Crystal, Symmetry, System, Functional, Remark, Result
SiMe3F adsorbed on bare anatase TiO2(101), -, "coverage 0.86 per nm², reacted: split into SiC3H9 (on O) and F (on Ti), 1 Si-F bond opened", rev-vdW-DF2//r²SCAN+rVV10, not checked against measurements; other products may be lower, reactive adsorption energy from the gas (negative if exothermic) -0.96 eV
cubic Cu3Au, "Pm-3m, no. 221", "γ-line for a rigid shift of 1/2[1-10] on the (111) plane, interlayer gap 2.19 Å at the cut, equibiaxial compressive strain of 2% within the slip plane", LDA on r²SCAN geometries, not checked against measurements, "γ_us (normal relaxation only) 516 mJ/m²; generalised stacking fault energy at complete slip, with relaxation restricted to the normal direction 135 mJ/m²"
gas-phase dissociation Zr(CH2SiMe3)Cl3⁺ (rearranged) → Zr(CH2SiMe3)Cl2 + Cl⁺, -, -, ωB97M-V//ωB97X-D3(BJ), not checked against measurements, ΔE_diss(0 K) 9.18 eV
amorphous Si3N4 with 4.3 NH2 and 4.3 NH per nm², -, "reaction N-H* + Ru(EtCp)2 → N-Ru(EtCp)* + EtCpH (Ru(EtCp)2 = bis(ethylcyclopentadienyl)ruthenium) at a full inhibitor layer of acetylacetone (enol) (bound by Hacac + NH2* → C5H7O2* + NH3; 3.4 per nm²), less one molecule per cell,, 1.16 nm² cell, gas at 10 Pa", transition-state theory on ωB97M-V//r²SCAN+rVV10, not checked against measurements; its edge-sharing tetrahedra may be unusually reactive; one patch of a glass that a learned potential made; the slab has a lower form; with estimated vibrations, "k_B T² d ln k/dT for the reaction from the adsorbed state at 250 °C 3.54 eV; log10 of the first-order rate constant for reaction of the adsorbed species, in s⁻¹, at 250 °C -21.2; log10 of the back-reaction rate constant in s⁻¹ at 250 °C 6.2; lg of the reactive collision probability at the surface at 250 °C -31.5"
formation of [CeF5(H2O)2]⁻ from [CeF4(H2O)4] and F⁻ in aqueous solution with release of 2 H2O, -, -, PBE0-D3(BJ)/SMD//B3LYP-D4 with no outer waters, the same calculation in ωB97M-V/SMD missed its lab check; the method's mean absolute error on like measurements is 8.8 log units, log10 K_assoc at T = 25 °C 18.5
gas-phase dissociative ionization e⁻ + AsH(iPr) → AsH + iPr⁺ + 2 e⁻, -, -, r²SCAN-D4//ωB97X-D3(BJ), not checked against measurements, thermochemical threshold at 0 K 9.54 eV
gas-phase reaction CF3CHCHC(CF3)O → CF2CCHC(CF3)O + HF, -, -, r²SCAN-D4//PBE0-D3(BJ), the same calculation in ωB97M-V missed its lab check on main-group barriers, Eyring activation enthalpy at 298 K (single step) 289.2 kJ/mol
CH3CHO adsorbed on Al-terminated RuAl(100), -, -, r²SCAN+rVV10//rev-vdW-DF2, the same calculation in rev-vdW-DF2 missed its lab check, "adsorption energy (negative values indicate binding) -1.59 eV; ΔE_form with CH4, H2O and H2 gases as the energy reference 1.28 eV"
zinc blende GeSi, -, "Hf atom occupying a Si lattice site (Hf_Si), modeled as ordered, uncharged defects at 1E20/cm³", r²SCAN + T-matrix and Boltzmann transport, "this method missed its lab check; the real, disordered material conducts heat much less well", κ_ph at T = 200 K 41.1 W/m-K; κ_ph at T = 400 K 25.5 W/m-K; κ_ph at T = 600 K 19.8 W/m-K
gaseous AsOBr2, -, name: dibromooxoarsenic, binary-encounter-Bethe (BEB) theory on Hartree-Fock orbitals with an ωB97M-V threshold, not checked against measurements; its ionization threshold is unsure, total electron-impact ionization cross section at 100 eV 11.1 Å²; total electron-impact ionization cross section at 200 eV 8.58 Å²; total electron-impact ionization cross section at 500 eV 4.93 Å²; total electron-impact ionization cross section at 1000 eV 2.96 Å²
gas-phase reaction PdCl2(cod) → PdCl2 + cod, -, "cod: 1,5-cyclooctadiene", CCSD(T)//PBE0-D3(BJ), not checked against measurements; spin-orbit coupling is treated only roughly; a large T1 diagnostic, bond dissociation enthalpy (BDE) at 298 K 305.0 kJ/mol
fluorine-passivated Si(100)-2×1 surface with one fluorine atom on each dimer atom, -, "etch step (*Si)2CF2 + F2(g) → (*Si)CF3 + *SiF (F2 breaking the C-Si back bond; once the site has reacted with 1 F2; C in place of the reacting Si atom), 1.18 nm² surface cell", HSE06-D3(BJ)//r²SCAN+rVV10, "its k-points omit Γ, so the gap may be too wide", "theoretical thin-slab energy gap before the reaction step, taking surface states into account 1.92 eV; highest occupied level of the slab relative to the vacuum level before reaction -7.17 eV; vacuum-referenced lowest unoccupied eigenvalue of the slab prior to the step -5.25 eV; theoretical thin-slab band gap including surface states after the reaction step and removal of any gaseous product 2.06 eV; highest occupied energy level of the slab relative to vacuum after the reaction step and removal of any gaseous product -7.19 eV; slab LUMO energy vs. vacuum after reaction, with any gas-phase product removed -5.13 eV"
N on O's site in amorphous InGaZnO4, -, "at an O site originally bonded to In at 2.05 Å, In at 2.06 Å, In at 2.12 Å, Fermi level at the conduction band minimum, against ½N2 and ½O2", HSE06 (relaxed in HSE06), "a learned potential made the glass; not checked against measurements, and a related check on crystals missed; one site in one model; includes a lasting rearrangement of the glass", charged-state formation energy (q = +1) 5.81 eV
the gas-phase reaction Hdmap → CH3CHCHN(CH3)CH3 + H2O, -, Hdmap: 1-dimethylamino-2-propanol, transition-state theory on ωB97M-V//PBE0-D3(BJ) with Lindemann falloff, this method missed its lab check on main-group rates, log10 of the first-order rate constant in s⁻¹ at 300 °C under 100 Pa of N2 -11.7
"amorphous multicomponent oxide with In, Ga and Zn cations in a mole ratio of 3:1:1", -, "O atom (bonded to 2 In and 1 Zn; 2.70 Å from the defect) at an O vacancy (charge +2; the missing O was bonded to 2 In and 2 Zn; nearest metals In at 2.2 Å, In at 2.3 Å, Zn at 2.4 Å, Zn at 2.8 Å and Zn at 3.0 Å)", r2SCAN, such values missed their lab check; a learned potential made the glass, ¹⁷O QCC (C_Q) -3.33 MHz; quadrupolar asymmetry parameter η_Q 0.43
α-germanium, -, substitutional Cr atom (Cr_Ge), DD-RSH-CAM, "an unsure finite-size correction; unreliable, as a larger cell changes the relaxation energy greatly; this method missed its lab check on levels", average phonon energy ⟨ħω⟩ for electron trapping at a defect of charge 0 21 meV
clean Cu(111) vs. amorphous SiO2 with 4.1 OH/nm², -, "initial uptake of tetrakis(ethylmethylamido)hafnium after the inhibitor acetic acid (100 Pa; a layer with a one-molecule gap in each cell wherever it stays), under 10 Pa of precursor", transition-state theory on r²SCAN+rVV10 (no better than guessing on published processes), "this method missed its lab check on sticking probabilities; first steps on ideal surfaces, not a film's selectivity; one patch of a glass that a learned potential made; the slab has a lower form; this approach missed its lab check on selectivity; uptake on Cu(111) is rough; uptake on SiO2 is rough", log10 of the uptake selectivity for Cu(111) over SiO2 (ratio of rates) at 150 °C -11.7; log10 of the uptake selectivity for Cu(111) over SiO2 (ratio of rates) at 250 °C -8.8
the reaction SiH2F* → SiHF* + H* on Si-terminated C54-TiSi2(111), -, -, harmonic transition-state theory on r²SCAN+rVV10//rev-vdW-DF2, the same calculation in rev-vdW-DF2 missed its lab check on barriers, "lg(k_fwd/s⁻¹) at 200 °C 11.4; lg(k_fwd/s⁻¹) at 300 °C 11.7; lg(k_fwd/s⁻¹) at 400 °C 11.9; log10 of the reverse rate coefficient in s⁻¹ per surface site at 300 °C, for unit coverages of the reacting species 8.5"
CH3CH2CHC_ads on rhodium (211), -, -, RPBE//rev-vdW-DF2, the same calculation in rev-vdW-DF2 missed its lab check, formation energy with CH4(g) and H2(g) as reference states 3.89 eV
bare monoclinic ZrO2(-111), -, "ordered monolayer of the phosphonic acid C18H39O3P (R-PO(OH)2 → RPO3H* + H*, R = octadecyl, H* on a surface anion)", BEEF-vdW on rev-vdW-DF2 geometries, "this kind of calculation missed its lab check; at one density or more, a proton has passed between the heads, so the equation gives their average form; at one density or more, protons moved, so the layer isn't quite the equation's product", most favorable packing density by energy per molecule (2.25 or 4.51) 2.25 molecules/nm²
In-doped wurtzite Al0.75Sc0.25N with In on 4.17% of cation sites, -, "single-domain, fully relaxed Al34Sc12In2N48 supercell, one special quasi-random structure", r2SCAN, not checked against measurements, "33 component of the piezoelectric stress tensor e 2.04 C/m2; 31 component of the piezoelectric stress tensor e -0.67 C/m2; 15 component of the piezoelectric stress tensor e -0.27 C/m2; piezoelectric stress constant e31,f of a clamped thin film -1.67 C/m2"
gas-phase dissociation CF3CF=CHF⁺ → CF3CFCF⁺ (rearranged) + H, -, "parent molecule: (Z)-1,2,3,3,3-pentafluoropropene", ωB97M-V//ωB97X-D3(BJ), not checked against measurements, ΔE_diss(0 K) 1.86 eV
bare W(110) surface, -, "reaction [C2H5O]* + Mo(NtBu)2(NMe2)2 → NMe2* + [C2H5O]Mo(NtBu)2(NMe2) (Mo(NtBu)2(NMe2)2 = bis(tert-butylimido)bis(dimethylamido)molybdenum) at a full inhibitor layer of ethanol (bound by EtOH → C2H5O* + ½ H2; 6.7 per nm²), 1.48 nm² supercell, gas pressure 10 Pa", transition-state theory on r²SCAN+rVV10, "not checked against measurements; a higher saddle may lie on the way; an inhibitor lifts off the surface, over an unknown barrier; from a constrained structure, not a true saddle; with estimated vibrations", "k_B T² d ln k/dT for the reaction from the adsorbed state at 250 °C 2.65 eV; base-10 logarithm of the Arrhenius A factor for reaction from the adsorbed precursor state in s⁻¹ at 250 °C 9.3; log10 of the first-order rate constant for reaction of the adsorbed species, in s⁻¹, at 250 °C -16.2; log10 of the back-reaction rate constant in s⁻¹ at 250 °C -4.5; lg of the reactive collision probability at the surface at 250 °C -29.2"
near-interface oxygen vacancy in a-HfO2/a-InGaZn4O7, -, "at a depth of 1.0 Å in amorphous HfO2 from interface 1, with 2 Hf and 1 Zn nearest neighbors, E_F = E_VBM of a-InGaZn4O7, relative to molecular O2", HSE06, one site in one model; not checked against measurements, ΔH_f (q = 0) 5.27 eV
monoclinic (P21/c) HfO2 with Si on 6.25% of the cation sites and Ce on 6.25% of the cation sites, -, "stress-free, one quasi-random Hf28Si2Ce2O64 cell", LDA, -, "mean static dielectric constant at fixed strain 18.5; ε_min^S (static, smallest principal value) 16.2; intermediate principal low-frequency dielectric constant at constant strain, ionic plus electronic 18.5; largest eigenvalue of the static dielectric tensor at fixed strain 20.7"
tetragonal CuAl2 (copper dialuminide), "I4/mcm, no. 140", "H-N interstitial pair, θ-phase structure, supercell of 96 sites, pair separation 2.94 Å, no shared host neighbors, H with 2 Al neighbors, N with 4 Al neighbors", RPBE on rescaled r²SCAN geometries, not checked against measurements, binding energy of the complex (positive if association is favoured) 0.061 eV
Rh(SiH3)(CO)3⁺ + CO + 2e⁻ channel in electron ionization of gas-phase Rh(SiH3)(CO)4, -, -, B2GP-PLYP-D3(BJ)//ωB97X-D3(BJ), not checked against measurements, thermochemical threshold at 0 K 9.34 eV
bare α-Al2O3(0001), -, "surface Al atom (bonded to 2 O, and to 2 F of the adsorbate; 0.9 Å above the adsorbate-free surface's top heavy atom) beside the adsorbed product of the step MoF6 → MoF5* + F*, coverage 0.73 per nm²", r²SCAN+rVV10, the product may have lower forms, min. Al-O bond distance 1.75 Å; maximum Al–O bond length 1.76 Å; shortest surface–adsorbate Al–F distance 1.67 Å; max. Al-F bond length (substrate-adsorbate) 1.89 Å
Na on Sn's site in free-standing monolayer 1T-SnS2, -, -, HSE06, the same atoms are lower as another defect; not checked against measurements, E_f(q = 0) relative to bcc Na and α-Sn 2.04 eV
electron-impact fragmentation of SiH(CF3) gas into a rearranged Si(CF3)⁺ cation and the atomic anion H⁻, -, -, r²SCAN-D4//ωB97X-D3(BJ), not checked against measurements, thermochemical threshold at 0 K 9.20 eV
cubic gallium arsenide, -, "Cl atom occupying an As lattice site (Cl_As), lowest formation energy configuration for each q", r2SCAN, -, (0/2+) charge transition level above the VBM 0.86 eV; pressure coefficient of ε(+2/0) − E_V -33 meV/GPa; pressure coefficient of the depth of the (+2/0) charge transition level below the conduction band edge 143 meV/GPa
"amorphous multicomponent oxide with In, Ga and Zn cations in a mole ratio of 2:2:1", -, "O atom (bonded to 2 In and 2 Ga; 3.77 Å from the defect) at interstitial H (charge -1; as a hydroxyl; nearest metals Ga at 2.4 Å, Zn at 2.6 Å, Zn at 2.6 Å, In at 2.8 Å and Ga at 2.9 Å)", LAK on r²SCAN geometries, "such values missed their lab check; a learned potential made the glass; it may ionize in a larger cell; metals trap two of the electrons, and in HSE06 such forms are almost never as stable as charge +1", ¹⁷O QCC (C_Q) -1.51 MHz